{"compound": "SiH3CH3* dissociation to SiH2CH3* + H* on the (112) face of Si-terminated tetragonal MoSi2 carrying 4.0 PF3 per nm²", "system": "supercell area of 1.24 nm²", "method": "RPBE//rev-vdW-DF2", "remark": "the surface itself rearranges; the layer rearranges into a lower form than its reference; the layer has a lower arrangement that the search missed; counts from the reactant's rearranged layer; the top may be too high, as its layer is in a higher form than the reactant's; the search may have missed a lower arrangement of the layer; only an estimate, as no saddle converged; the reactant is unbound in this method, so this means little", "energy barrier for the surface reaction from the adsorbed initial state [eV]": 1.15}
{"compound": "reaction AlH2(iPr-amd)* → AlH2* + iPr-amd* on Al/Cu-terminated θ-CuAl2(101)", "system": "iPr-amd: N,N'-diisopropylacetamidinate", "method": "RPBE//rev-vdW-DF2", "remark": "the reactant is unbound in this method, so this means little", "energy barrier for the surface reaction from the adsorbed initial state [eV]": 1.12}
{"compound": "the reaction Rh(acac)(CO)2* → Rh(CH3C(O)CHC(CH2)O)(CO)2* + H* on Rh(211) precovered with 11.2 B per nm²", "system": "1.78 nm² cell, acac: acetylacetonate", "method": "r²SCAN+rVV10//rev-vdW-DF2", "remark": "the same calculation in rev-vdW-DF2 missed its lab check on clean surfaces' barriers; the surface itself rearranges; the slab's lower magnetic state isn't used", "energy barrier for the surface reaction from the adsorbed initial state [eV]": 0.44}
{"compound": "CH3CH2OH(a) → CH2CH2OH(a) + H(a) on Ru(0001) precovered with 1.3 hexafluoroacetylacetonato ligands/nm²", "system": "1.59 nm² cell, hfac: hexafluoroacetylacetonate", "method": "RPBE//rev-vdW-DF2", "energy barrier for the surface reaction from the adsorbed initial state [eV]": 0.97, "E_a,rev (from separately adsorbed products) [eV]": 0.74}
{"compound": "the reaction N2H4* → NH2NH* + H* on Ir(211) precovered with 1.6 (Cp) per nm²", "system": "1.82 nm² cell", "method": "RPBE//rev-vdW-DF2", "energy barrier for the surface reaction from the adsorbed initial state [eV]": 0.69, "E_a,rev (from separately adsorbed products) [eV]": 1.41}
{"compound": "bond scission of adsorbed HCOO that gives HCO* and O* on platinum (111)", "method": "RPBE//rev-vdW-DF2", "energy barrier for the surface reaction from the adsorbed initial state [eV]": 1.79}
{"compound": "the reaction CH3OH* → CH3* + OH* on Mo(110) precovered with 2.7 CH2CHCH2 per nm²", "system": "1.12 nm² cell", "method": "optB88-vdW//rev-vdW-DF2", "remark": "the same calculation in rev-vdW-DF2 missed its lab check on clean surfaces' barriers; only an estimate, as no saddle converged", "energy barrier for the surface reaction from the adsorbed initial state [eV]": 0.82, "E_a,rev (from separately adsorbed products) [eV]": 2.53, "E_TS(covered) − E_TS(clean), both relative to the gas phase [eV]": -0.02}
{"compound": "reaction Co(CO)3(NO)* → Co(CO)2(NO)* + CO* on Si-terminated CoSi2(111) precovered with 3.6 CO per nm²", "system": "supercell area of 1.12 nm²", "method": "RPBE//rev-vdW-DF2", "remark": "the reactant is unbound in this method, so this means little", "energy barrier for the surface reaction from the adsorbed initial state [eV]": 0.45}
{"compound": "surface decomposition of Al(C2H5)2F* to Al(C2H5)2* + F* on the Al termination of NiAl(100)", "method": "optB88-vdW//rev-vdW-DF2", "remark": "the same calculation in rev-vdW-DF2 missed its lab check", "energy barrier for the surface reaction from the adsorbed initial state [eV]": 0.38, "saddle-point energy with respect to the gaseous reactant [eV]": -1.78}
{"compound": "the reaction CH3NH* → CH2NH* + H* on Al/Ru-terminated RuAl(110)", "method": "rev-vdW-DF2", "remark": "this method missed its lab check", "energy barrier for the surface reaction from the adsorbed initial state [eV]": 0.47}
{"compound": "surface decomposition of CH3NH2* to CH2NH2* + H* on the Al termination of Ni2Al3(10-11)", "method": "r²SCAN+rVV10//rev-vdW-DF2", "remark": "the same calculation in rev-vdW-DF2 missed its lab check", "energy barrier for the surface reaction from the adsorbed initial state [eV]": 1.40, "saddle-point energy with respect to the gaseous reactant [eV]": -0.02}
{"compound": "step cyclo[C(CH3)(SiH2)CHCHCHCH]* → (C5H4CH3)* + SiH2* on Si-terminated ZrSi2(021) (axes c < a < b)", "method": "optB88-vdW//rev-vdW-DF2", "remark": "the same calculation in rev-vdW-DF2 missed its lab check", "energy barrier for the surface reaction from the adsorbed initial state [eV]": 0.76}
{"compound": "reaction AlH(dmap)* → AlH* + dmap* on Al/Cu-terminated η2-CuAl(001) (axes b < c < a)", "system": "dmap: 1-dimethylamino-2-propoxide", "method": "rev-vdW-DF2", "remark": "this method missed its lab check", "energy barrier for the surface reaction from the adsorbed initial state [eV]": 1.19}
{"compound": "the reaction Hf(CH3O)(MeCp)2(NH)* → Hf(CH3O)(MeCp)2N* + H* on Hf/N-terminated HfN(100)", "method": "RPBE//rev-vdW-DF2", "energy barrier for the surface reaction from the adsorbed initial state [eV]": 0.94}